Relaxed structures from a DFT study of these cases:
- a Ga dangling bond (backed by three N) with Si in place of the Ga near the interface of SiO2 on the polar faces of Al0.25Ga0.75N
- a Ga dangling bond (backed by three N) near the interface of SiO2 on the polar faces of Al0.25Ga0.75N

They can include metastable forms and reference structures, such as a clean host or a free molecule. Learned potentials proposed many of the starting structures, and made any amorphous part.

A periodic cell (Al20Ga58H5N75O73Si34, charge +2), relaxed in r2SCAN:
265
Lattice="11.4786 0 0 -0.4415 11.4701 0 0.8757 -0.6175 24.9292" pbc="T T T"
N 2.311 8.79 0.447
N 8.498 7.119 0.506
N 4.628 11.017 0.59
N 9.413 4.104 0.697
N 3.303 5.668 0.727
N 0.17 6.396 0.71
N 5.425 7.884 0.69
N 6.247 4.843 0.759
N 1.884 0.361 0.867
N 10.38 1.083 0.941
N 7.232 1.854 0.88
N 1.041 3.341 0.859
N 10.76 9.506 0.854
N 7.784 10.284 0.868
N 4.138 2.643 0.964
Ga 10.297 7.655 1.229
Ga 4.099 9.252 1.208
Ga 3.746 0.794 1.302
Ga 11.164 4.648 1.336
Ga 8.037 5.35 1.254
Ga 1.931 6.986 1.258
Ga 7.222 8.467 1.299
Al 1.061 10.01 1.267
Ga 6.791 0.036 1.354
Ga 9.021 2.339 1.408
Ga 2.793 3.924 1.423
Al 5.027 6.125 1.374
Al 9.492 10.804 1.434
Al 0.601 1.6 1.458
Ga 5.916 3.117 1.5
N 10.285 7.657 3.226
N 4.115 9.167 3.23
N 1.111 9.922 3.202
N 6.781 0.028 3.317
N 3.731 0.791 3.291
N 0.635 1.58 3.333
N 11.179 4.627 3.299
N 8.043 5.384 3.256
N 5.015 6.16 3.285
N 1.981 6.953 3.268
N 7.168 8.425 3.263
N 9.455 10.733 3.318
N 8.982 2.342 3.366
N 5.916 3.142 3.422
N 2.815 3.935 3.37
Ga 10.795 9.441 3.846
Ga 1.958 0.262 3.869
Ga 10.332 1.059 3.926
Ga 4.128 2.587 3.934
Ga 1.041 3.369 3.941
Ga 9.399 4.146 3.921
Al 6.325 4.913 3.912
Al 3.272 5.686 3.899
Ga 0.178 6.417 3.863
Ga 8.519 7.16 3.877
Al 5.433 7.929 3.856
Al 2.392 8.701 3.874
Ga 7.671 10.212 3.904
Ga 4.579 10.959 3.911
Ga 7.216 1.811 3.966
N 1.945 0.26 5.836
N 6.331 4.901 5.822
N 3.245 5.684 5.818
N 5.426 7.959 5.784
N 2.413 8.67 5.825
N 10.787 9.441 5.814
N 10.327 1.034 5.881
N 7.199 1.767 5.918
N 4.121 2.571 5.89
N 1.004 3.364 5.892
N 9.447 4.138 5.892
N 0.201 6.372 5.875
N 8.529 7.173 5.851
N 7.636 10.237 5.884
N 4.605 10.939 5.894
Ga 2.796 3.882 6.434
Al 11.19 4.609 6.436
Al 1.95 6.914 6.406
Ga 10.31 7.672 6.409
Al 4.154 9.187 6.442
Ga 1.063 9.955 6.447
Ga 9.442 10.7 6.439
Al 6.773 0.011 6.474
Ga 3.705 0.764 6.474
Ga 0.625 1.539 6.464
Ga 8.988 2.314 6.45
Ga 5.9 3.113 6.474
Ga 8.081 5.391 6.493
Ga 5.023 6.18 6.485
Ga 7.185 8.437 6.481
N 1.959 6.885 8.341
N 6.773 0.016 8.383
N 0.656 1.482 8.433
N 8.988 2.288 8.396
N 5.864 3.149 8.446
N 2.824 3.834 8.39
N 11.187 4.568 8.36
N 10.291 7.68 8.385
N 4.197 9.152 8.371
N 9.462 10.663 8.408
N 3.667 0.795 8.451
N 8.035 5.371 8.478
N 5.074 6.174 8.498
N 7.156 8.397 8.473
N 1.059 9.997 8.456
Ga 0.148 6.383 8.809
Al 4.122 2.582 8.941
Ga 2.41 8.697 8.917
Ga 10.321 0.996 8.983
Ga 7.195 1.822 9
Ga 1.066 3.283 8.989
Ga 9.386 4.077 8.97
Ga 3.309 5.589 9.012
Ga 10.784 9.421 9.049
Ga 7.672 10.2 9.003
Ga 4.569 10.963 9.019
Al 1.955 0.27 9.066
Al 6.313 4.87 9.122
Ga 8.532 7.163 9.058
Al 5.444 7.931 9.146
N 4.069 2.631 10.79
N 0.134 6.43 10.791
N 10.309 0.966 10.9
N 7.238 1.831 10.948
N 9.403 4.031 10.941
N 2.393 8.605 10.866
N 7.72 10.201 10.925
N 1.95 0.265 11.03
N 0.992 3.233 10.995
N 3.213 5.631 11.014
N 8.707 7.182 11.047
N 4.534 10.943 11.018
N 6.307 4.865 11.092
Al 1.912 6.878 11.093
Ga 11.174 4.561 11.233
N 5.399 8.007 11.153
N 10.806 9.231 11.293
Ga 6.798 0.029 11.504
Ga 3.786 0.897 11.507
Al 8.994 2.247 11.509
Al 0.538 1.439 11.587
Ga 5.816 2.996 11.594
Si 10.371 7.488 11.584
Ga 9.436 10.687 11.635
Ga 2.778 3.813 11.67
Ga 8.113 5.328 11.666
Ga 7.261 8.485 11.717
Al 3.977 9.261 11.674
Ga 1.214 9.919 11.683
Ga 4.984 6.163 11.824
O 10.666 6.772 13.019
O 5.094 1.98 13.064
O 2.636 9.745 13.111
O 11.67 0.974 13.223
O 9.204 2.12 13.201
H 2.747 3.739 13.191
O 6.92 -0.188 13.264
O 8.495 5.386 13.423
O 7.678 8.873 13.462
O 5.027 6.138 13.645
O 9.079 11.064 13.796
Si 10.235 1.155 13.96
Si 9.887 5.778 14.106
Si 7.511 10.366 14.067
O 10.662 4.411 14.542
O 3.307 7.784 14.641
Si 5.229 2.335 14.666
O 6.305 3.575 14.731
Si 2.971 9.352 14.727
O 4.305 10.215 14.929
Si 4.166 6.443 14.983
O 3.767 2.745 15.212
O 3.048 5.284 15.197
O 10.531 1.81 15.399
O 9.921 6.771 15.353
O 5.746 1.107 15.568
O 1.228 3.32 15.553
O 6.883 10.438 15.555
Si 11.106 3.316 15.711
Si 2.735 3.823 15.83
O 1.829 9.591 15.836
O 7.625 5.772 15.929
Si 5.376 10.992 15.873
Si 7.022 4.238 16.035
O 5.014 6.676 16.376
Si 8.751 6.865 16.434
O 8.139 3.209 16.561
O 8.459 8.453 16.622
O 10.864 9.696 16.63
O 10.556 3.61 17.22
O 5.862 4.356 17.161
Si 0.904 9.437 17.19
O 2.883 3.913 17.409
Si 9.421 9.537 17.376
O 4.925 10.655 17.371
O 8.617 10.925 17.567
Si 5.514 5.845 17.721
O 9.349 6.381 17.841
Si 9.101 3.203 17.881
O 1.016 7.967 17.903
O 1.357 10.569 18.277
O 9.062 1.784 18.634
O 6.826 6.361 18.566
Si 3.052 4.684 18.803
O 4.303 5.72 18.761
Si 5.434 -0.338 18.923
Si 8.531 0.277 18.881
O 9.832 9.078 18.872
O 8.53 4.265 18.976
Si 8.34 5.876 18.999
O 6.947 0.197 19.109
O 4.475 0.96 19.119
O 1.757 5.616 19.082
Si 1.342 7.169 19.308
Si 1.696 -0.326 19.813
O 3.366 3.486 19.827
O 4.552 9.813 19.796
O 2.076 1.24 19.964
O 2.599 7.948 19.962
Si 3.565 1.905 20.096
O 9.158 -0.415 20.21
Si 9.91 9.974 20.23
O 11.522 7.083 20.299
O 11.246 10.86 20.345
O 8.841 6.529 20.375
Si 3.34 9.188 20.701
O 2.262 10.387 20.823
Si 10.123 7.23 21.094
O 9.841 8.813 21.342
O 4.33 1.908 21.519
O 5.804 -0.258 22.073
O 3.674 8.663 22.213
Si 5.245 1.149 22.593
O 10.125 6.508 22.581
O 5.37 4.168 23.228
O 1.602 7.261 23.218
O 6.141 8.606 23.166
O 11.48 4.254 23.288
O 6.445 1.911 23.388
O 10.202 1.875 23.394
O 8.798 4.091 23.399
O 2.762 4.641 23.356
O 7.396 6.208 23.399
O 1.552 0.832 23.505
O 4.669 6.58 23.545
Si 2.737 8.339 23.521
Ga 6.023 10.35 23.508
O 8.697 8.279 23.634
O 7.772 10.87 23.575
O 4.137 0.611 23.734
Ga 7.032 3.688 23.727
Ga 1.207 5.534 23.671
Si 8.955 6.693 23.693
O 2.018 9.81 23.674
O 10.346 10.293 23.655
Si 10.221 3.423 23.801
Si 4.212 5.036 23.846
Si 6.15 7.2 23.835
Ga 11.285 0.545 23.879
Si 2.726 -0.104 24.029
Si 8.864 9.813 24.02
H 8.071 1.208 24.782
H 1.946 2.71 24.762
H 11.578 8.983 24.761
H 5.116 2.069 24.879

A periodic cell (Al20Ga58H5N75O73Si34, charge +3, net moment 1 μB), relaxed in r2SCAN:
265
Lattice="11.4786 0 0 -0.4415 11.4701 0 0.8757 -0.6175 24.9292" pbc="T T T"
N 2.324 8.79 0.42
N 8.529 7.136 0.52
N 4.633 11.027 0.582
N 9.44 4.119 0.705
N 3.337 5.662 0.739
N 0.2 6.392 0.703
N 5.436 7.898 0.686
N 6.299 4.914 0.794
N 1.881 0.353 0.857
N 10.378 1.082 0.934
N 7.243 1.876 0.853
N 4.155 2.646 0.91
N 1.058 3.335 0.862
N 10.765 9.509 0.858
N 7.788 10.293 0.861
Ga 10.334 7.658 1.246
Ga 4.103 9.266 1.217
Ga 3.744 0.801 1.3
Ga 8.102 5.378 1.321
Ga 1.95 6.987 1.265
Ga 7.24 8.482 1.318
Al 1.067 10.004 1.278
Ga 6.802 0.056 1.355
Ga 9.034 2.349 1.418
Ga 2.808 3.913 1.436
Ga 11.196 4.65 1.357
Al 5.038 6.16 1.421
Al 9.497 10.806 1.444
Al 0.6 1.598 1.461
Ga 5.929 3.144 1.458
N 10.304 7.66 3.23
N 4.127 9.175 3.223
N 1.125 9.924 3.201
N 6.79 0.042 3.307
N 3.739 0.802 3.275
N 0.643 1.582 3.33
N 11.198 4.631 3.307
N 8.068 5.395 3.283
N 5.029 6.173 3.304
N 1.999 6.957 3.263
N 7.181 8.432 3.268
N 9.464 10.738 3.321
N 8.995 2.351 3.365
N 5.928 3.159 3.384
N 2.832 3.937 3.368
Ga 1.968 0.267 3.877
Ga 10.342 1.063 3.938
Ga 4.148 2.594 3.937
Ga 9.422 4.147 3.945
Al 6.34 4.919 3.926
Al 3.283 5.69 3.914
Ga 0.195 6.422 3.881
Ga 8.539 7.176 3.902
Al 5.446 7.944 3.878
Al 2.405 8.706 3.885
Ga 10.807 9.448 3.859
Ga 7.679 10.226 3.917
Ga 4.588 10.972 3.914
Ga 7.224 1.827 3.964
Ga 1.056 3.368 3.952
N 1.955 0.266 5.835
N 6.342 4.905 5.825
N 3.255 5.688 5.822
N 5.437 7.967 5.792
N 2.424 8.674 5.825
N 10.798 9.447 5.818
N 10.337 1.039 5.885
N 7.207 1.776 5.911
N 4.135 2.577 5.884
N 1.017 3.367 5.895
N 9.461 4.142 5.902
N 0.213 6.377 5.878
N 8.542 7.181 5.862
N 7.645 10.246 5.886
N 4.615 10.946 5.888
Ga 2.808 3.885 6.445
Al 1.961 6.918 6.419
Ga 10.324 7.678 6.428
Al 6.781 0.02 6.48
Ga 3.715 0.771 6.482
Ga 0.636 1.542 6.476
Ga 8.996 2.318 6.463
Ga 5.91 3.118 6.488
Al 11.204 4.614 6.451
Ga 8.093 5.397 6.507
Ga 5.033 6.185 6.497
Ga 7.195 8.446 6.496
Al 4.163 9.195 6.453
Ga 1.074 9.961 6.46
Ga 9.453 10.705 6.451
N 1.966 6.888 8.344
N 6.78 0.022 8.384
N 0.665 1.486 8.438
N 8.994 2.292 8.402
N 5.871 3.152 8.45
N 2.832 3.837 8.395
N 11.197 4.573 8.367
N 10.303 7.683 8.395
N 4.204 9.159 8.375
N 9.471 10.666 8.413
N 3.675 0.8 8.45
N 8.044 5.374 8.483
N 5.082 6.178 8.502
N 7.165 8.402 8.479
N 1.068 10.002 8.461
Ga 0.159 6.386 8.828
Ga 2.417 8.699 8.925
Ga 10.329 0.999 8.993
Ga 7.202 1.825 9.011
Al 4.129 2.586 8.95
Ga 1.074 3.286 9.003
Ga 9.396 4.081 8.982
Ga 3.315 5.594 9.024
Ga 7.68 10.207 9.012
Ga 4.576 10.969 9.029
Al 1.965 0.275 9.078
Al 6.32 4.874 9.13
Ga 8.542 7.167 9.068
Ga 10.793 9.425 9.067
Al 5.451 7.937 9.153
N 4.075 2.634 10.795
N 0.141 6.431 10.808
N 10.315 0.969 10.906
N 9.409 4.034 10.95
N 2.398 8.606 10.868
N 7.726 10.204 10.93
N 1.96 0.271 11.039
N 7.241 1.833 10.955
N 0.998 3.235 11.004
N 3.219 5.634 11.021
N 4.538 10.947 11.021
N 6.312 4.866 11.096
Al 1.918 6.881 11.117
N 8.712 7.183 11.051
N 5.405 8.009 11.153
Ga 11.179 4.561 11.253
N 10.811 9.235 11.293
Ga 6.802 0.03 11.51
Ga 3.798 0.905 11.532
Al 8.999 2.249 11.516
Al 0.545 1.439 11.598
Ga 5.82 2.997 11.6
Si 10.374 7.492 11.594
Ga 9.44 10.691 11.646
Ga 2.785 3.815 11.676
Ga 8.116 5.33 11.673
Ga 7.265 8.485 11.718
Al 3.982 9.264 11.674
Ga 1.22 9.923 11.687
Ga 4.991 6.166 11.829
O 10.66 6.785 13.034
O 5.08 1.96 13.064
O 2.632 9.739 13.106
O 11.668 0.967 13.229
O 9.201 2.115 13.207
H 2.755 3.736 13.197
O 6.913 -0.197 13.269
O 8.488 5.394 13.429
O 7.682 8.865 13.462
O 5.04 6.145 13.649
O 9.076 11.059 13.796
Si 10.232 1.15 13.965
Si 9.882 5.781 14.112
Si 7.508 10.357 14.067
O 10.656 4.408 14.534
O 3.296 7.771 14.641
Si 5.214 2.314 14.669
O 6.288 3.556 14.735
Si 2.955 9.338 14.719
O 4.289 10.199 14.926
Si 4.167 6.436 14.981
O 3.753 2.723 15.216
O 3.052 5.27 15.174
O 10.523 1.805 15.404
O 9.911 6.757 15.371
O 1.217 3.316 15.542
O 5.732 1.088 15.572
O 6.873 10.42 15.552
Si 11.096 3.314 15.705
Si 2.725 3.816 15.812
O 1.793 9.574 15.808
O 7.612 5.747 15.943
Si 5.366 10.971 15.862
Si 7.005 4.215 16.041
O 5.004 6.663 16.382
Si 8.732 6.845 16.442
O 8.121 3.184 16.566
O 8.415 8.429 16.622
O 10.818 9.667 16.613
O 10.544 3.612 17.213
O 5.846 4.339 17.17
Si 0.862 9.407 17.152
O 2.863 3.928 17.393
Si 9.375 9.518 17.366
O 4.913 10.622 17.362
O 8.577 10.909 17.562
Si 5.505 5.831 17.724
Si 9.095 3.19 17.876
O 9.333 6.379 17.857
O 0.992 7.943 17.873
O 1.31 10.528 18.251
O 9.066 1.771 18.632
O 6.812 6.339 18.587
Si 3.029 4.697 18.784
O 4.291 5.715 18.767
Si 5.405 -0.32 18.889
Si 8.498 0.277 18.867
O 9.786 9.059 18.865
O 8.523 4.246 18.979
Si 8.33 5.856 19.008
O 6.907 0.238 19.091
O 4.424 0.971 19.053
O 1.74 5.626 19.087
Si 1.322 7.178 19.289
Si 1.628 -0.344 19.765
O 1.975 1.235 19.835
O 3.316 3.484 19.805
O 4.527 9.866 19.824
O 2.573 7.974 19.949
Si 3.455 1.891 19.988
O 9.099 -0.43 20.203
Si 9.852 9.961 20.216
O 11.509 7.112 20.29
O 11.195 10.837 20.332
O 8.838 6.485 20.401
Si 3.298 9.218 20.686
O 2.219 10.422 20.802
Si 10.113 7.234 21.082
O 9.782 8.806 21.337
O 4.122 1.806 21.464
O 5.896 -0.226 22.059
O 3.645 8.716 22.217
Si 5.071 1.072 22.485
O 10.171 6.544 22.592
O 6.1 8.593 23.144
O 6.29 1.945 23.18
O 1.651 7.203 23.183
O 5.434 4 23.328
O 11.564 4.203 23.284
O 10.171 1.884 23.418
O 8.92 4.191 23.367
O 2.822 4.562 23.367
O 7.424 6.171 23.424
O 1.522 0.829 23.503
O 4.775 6.452 23.482
Si 2.703 8.348 23.509
Ga 6.011 10.335 23.538
O 8.638 8.262 23.642
O 10.328 10.281 23.634
O 7.756 10.862 23.571
O 4.098 0.491 23.678
Ga 1.272 5.492 23.673
Si 9.023 6.702 23.715
O 1.914 9.777 23.674
Si 10.284 3.428 23.819
Ga 7.173 4.164 23.783
Si 6.163 7.208 23.848
Ga 11.255 0.538 23.877
Si 4.255 4.96 23.882
Si 2.658 -0.145 24.028
Si 8.853 9.805 24.016
H 8.136 1.226 24.757
H 5.102 2.081 24.825
H 1.957 2.71 24.764
H 11.583 8.986 24.766

A periodic cell (Al20Ga58H5N75O73Si34, charge +3, net moment 1 μB), relaxed in r2SCAN:
265
Lattice="11.4786 0 0 -0.4415 11.4701 0 0.8757 -0.6175 24.9292" pbc="T T T"
N 2.31 8.822 0.436
N 8.521 7.175 0.511
N 4.626 11.059 0.585
N 9.427 4.156 0.711
N 3.325 5.699 0.747
N 0.187 6.426 0.713
N 5.427 7.933 0.689
N 6.288 4.954 0.8
N 1.874 0.391 0.87
N 10.37 1.117 0.94
N 7.232 1.914 0.852
N 4.146 2.685 0.91
N 1.049 3.375 0.865
N 10.755 9.548 0.868
N 7.783 10.32 0.854
Ga 10.323 7.698 1.247
Ga 4.094 9.301 1.222
Ga 6.796 0.091 1.348
Ga 3.74 0.84 1.301
Ga 8.091 5.419 1.32
Ga 1.938 7.021 1.274
Ga 7.232 8.515 1.319
Al 1.056 10.044 1.29
Ga 9.023 2.386 1.417
Ga 2.799 3.951 1.443
Ga 11.183 4.685 1.363
Al 5.026 6.197 1.427
Al 9.486 10.843 1.449
Al 0.592 1.639 1.464
Ga 5.919 3.183 1.462
N 10.292 7.71 3.236
N 4.117 9.223 3.228
N 1.114 9.973 3.213
N 6.781 0.09 3.302
N 3.733 0.853 3.278
N 0.634 1.634 3.332
N 11.189 4.68 3.312
N 8.057 5.446 3.286
N 5.017 6.22 3.311
N 1.988 7.004 3.271
N 7.17 8.477 3.272
N 9.453 10.786 3.328
N 8.984 2.4 3.363
N 5.918 3.208 3.388
N 2.823 3.986 3.373
Ga 1.961 0.323 3.878
Ga 10.334 1.118 3.936
Ga 4.14 2.645 3.945
Ga 9.412 4.196 3.944
Al 6.329 4.968 3.931
Al 3.272 5.737 3.923
Ga 0.183 6.471 3.883
Ga 8.529 7.224 3.908
Al 5.433 7.99 3.883
Al 2.396 8.753 3.888
Ga 10.795 9.497 3.865
Ga 7.664 10.275 3.914
Ga 4.58 11.021 3.916
Ga 7.214 1.876 3.964
Ga 1.048 3.418 3.958
N 1.95 0.334 5.835
N 6.332 4.962 5.832
N 3.242 5.745 5.83
N 5.421 8.021 5.799
N 2.417 8.731 5.827
N 10.787 9.508 5.834
N 10.33 1.107 5.879
N 7.198 1.834 5.91
N 4.126 2.641 5.893
N 1.008 3.43 5.896
N 9.454 4.201 5.898
N 0.2 6.44 5.881
N 8.531 7.24 5.877
N 7.627 10.306 5.884
N 4.605 11.003 5.892
Al 1.948 6.977 6.425
Ga 10.316 7.734 6.427
Ga 1.079 10.028 6.445
Ga 9.431 10.782 6.431
Al 6.767 0.085 6.487
Ga 3.71 0.835 6.487
Ga 0.628 1.611 6.485
Ga 8.986 2.381 6.464
Ga 5.903 3.174 6.498
Ga 2.794 3.945 6.466
Al 11.197 4.675 6.456
Ga 8.085 5.442 6.508
Ga 5.018 6.238 6.509
Ga 7.176 8.509 6.489
Al 4.151 9.254 6.462
N 1.945 6.956 8.346
N 6.768 0.096 8.393
N 0.658 1.563 8.442
N 8.987 2.366 8.395
N 2.816 3.907 8.412
N 11.195 4.654 8.361
N 10.289 7.76 8.434
N 4.186 9.224 8.386
N 1.08 10.085 8.447
N 9.439 10.76 8.392
N 3.677 0.875 8.452
N 5.871 3.214 8.46
N 8.042 5.425 8.485
N 5.065 6.236 8.518
N 7.138 8.474 8.478
Ga 0.158 6.438 8.856
Ga 2.401 8.754 8.942
Ga 10.321 1.089 8.993
Ga 7.21 1.897 9.034
Al 4.123 2.662 8.961
Ga 9.425 4.141 9.018
Ga 8.491 7.219 9.009
Ga 10.792 9.557 8.952
Ga 7.66 10.281 9.013
Ga 4.566 11.04 9.042
Al 1.971 0.363 9.076
Ga 1.047 3.371 9.055
Al 6.317 4.934 9.139
Ga 3.285 5.665 9.053
Al 5.424 7.996 9.159
N 4.085 2.72 10.802
N 10.317 1.049 10.902
N 9.442 4.074 10.937
N 11.568 6.607 10.869
N 2.382 8.677 10.882
N 7.707 10.273 10.93
N 1.985 0.358 11.03
N 7.262 1.901 10.99
N 0.98 3.31 11.016
N 3.175 5.713 11.044
N 8.693 7.273 11.048
N 4.538 11.013 11.034
N 6.334 4.937 11.103
Al 1.88 6.965 11.234
Si 10.329 7.743 11.181
N 5.382 8.06 11.162
N 10.795 9.402 11.243
Ga 6.793 0.104 11.536
Ga 3.822 0.996 11.565
Al 0.555 1.511 11.593
Al 9.028 2.323 11.563
Ga 5.826 3.066 11.607
Ga 11.17 4.621 11.575
Ga 9.406 10.804 11.643
Ga 2.755 3.874 11.692
Ga 8.165 5.34 11.678
Ga 7.223 8.563 11.714
Al 3.976 9.329 11.682
Ga 1.244 10.035 11.678
Ga 4.975 6.203 11.829
O 5.075 1.942 13.042
O 2.636 9.78 13.115
O 11.723 0.906 13.202
O 9.34 2.13 13.25
H 2.784 3.758 13.207
O 11.383 5.363 13.206
O 6.948 -0.134 13.293
O 8.708 5.291 13.368
O 7.619 8.877 13.463
O 5.016 6.02 13.636
O 9.094 11.029 13.742
Si 10.312 1.084 13.99
Si 7.51 10.368 14.073
Si 10.096 5.328 14.19
O 3.283 7.702 14.529
Si 5.222 2.269 14.66
O 6.399 3.414 14.735
Si 2.988 9.277 14.691
O 4.375 10.056 14.884
Si 4.14 6.368 14.954
O 10.065 6.662 15.126
O 3.757 2.728 15.156
O 10.236 4.06 15.159
O 2.996 5.242 15.215
O 10.626 1.496 15.508
O 5.642 1.009 15.565
O 6.902 10.428 15.572
O 1.179 3.236 15.65
Si 2.704 3.763 15.82
O 7.756 5.622 15.841
O 1.864 9.511 15.812
Si 5.36 10.902 15.859
Si 11.093 2.997 16.003
Si 7.126 4.107 16.032
O 5.023 6.629 16.321
Si 8.918 6.724 16.268
O 8.584 8.31 16.503
O 10.891 9.644 16.627
O 8.161 3.058 16.692
O 5.916 4.311 17.094
Si 0.931 9.366 17.156
Si 9.44 9.418 17.344
O 4.844 10.541 17.336
O 2.96 3.824 17.389
O 10.632 3.135 17.554
Si 5.58 5.799 17.647
O 8.602 10.786 17.603
O 9.457 6.221 17.711
O 1.045 7.905 17.886
Si 9.074 3.01 18.047
O 1.403 10.495 18.232
O 6.916 6.316 18.457
Si 3.123 4.645 18.75
O 4.387 5.663 18.717
O 8.892 1.628 18.838
O 9.826 8.925 18.842
Si 5.346 -0.423 18.873
Si 8.451 0.088 18.927
Si 8.424 5.812 18.899
O 8.565 4.201 19.034
O 1.824 5.567 19.011
O 6.868 0.01 19.101
O 4.437 0.918 19.051
Si 1.366 7.092 19.276
Si 1.63 -0.367 19.731
O 1.993 1.206 19.817
O 3.385 3.452 19.801
O 4.449 9.796 19.822
Si 3.475 1.856 19.973
O 2.576 7.883 20.006
Si 9.89 9.857 20.179
O 8.606 10.818 20.245
O 11.152 10.854 20.19
O 8.895 6.496 20.284
O 11.561 6.946 20.272
Si 3.243 9.167 20.714
O 2.14 10.354 20.814
Si 10.167 7.154 21.045
O 9.956 8.737 21.328
O 4.1 1.768 21.465
O 5.888 -0.231 22.056
O 3.621 8.721 22.253
Si 5.066 1.066 22.486
O 10.139 6.489 22.566
O 6.108 8.615 23.144
O 6.282 1.951 23.167
O 1.609 7.238 23.215
O 5.419 4.013 23.348
O 11.557 4.22 23.296
O 10.163 1.907 23.429
O 8.898 4.19 23.369
O 2.811 4.597 23.374
O 7.419 6.202 23.428
O 1.524 0.866 23.513
O 4.771 6.475 23.486
Si 2.672 8.373 23.54
Ga 6.008 10.353 23.544
O 8.19 -0.578 23.58
O 8.667 8.298 23.6
O 10.327 10.319 23.626
O 4.102 0.496 23.692
Ga 1.255 5.517 23.683
Si 9.019 6.734 23.698
O 1.893 9.808 23.698
Si 10.27 3.452 23.824
Ga 7.159 4.195 23.788
Ga 11.255 0.57 23.881
Si 4.245 4.986 23.89
Si 6.155 7.233 23.852
Si 2.653 -0.115 24.042
Si 8.854 9.837 24.008
H 8.125 1.268 24.756
H 5.091 2.124 24.825
H 1.948 2.751 24.768
H 11.575 9.028 24.776
